| compound | symmetry | method | remark | enthalpy of mixing ΔH$_{mix}$ from the P4/mmm end members NbPd$_{5}$Si and HfPd$_{5}$Si [meV/atom] |
|---|---|---|---|---|
| HfNb$_{2}$Pd$_{15}$Si$_{3}$ | Cmmm | HSE12 | doubtful: it includes the strain energy of another functional's geometry | 2.618 |